Calculated properties

When the reaction Ir(acac)2* + O* → Ir(acac)* + CH3C(O)2CHC(CH3)O* on Ir(111) (acac: acetylacetonate) is calculated with rev-vdW-DF2 (remark: the saddle is only one stage's, and another may be higher; a lower path, on which other bonds change too, may exist; a much lower path may exist; DFT didn't follow the whole path), the Ir-O separation at the saddle point for the dissociating bond is 2.15 angstrom, the dTS(C-O), forming bond is 1.94 angstrom, the ν_imag of the transition state (magnitude, slab frozen) is 230 cm⁻¹, the transition-state net Bader charge of the adsorbate is -1.19 e and the ZPE difference between transition state and initial state is -0.13 eV.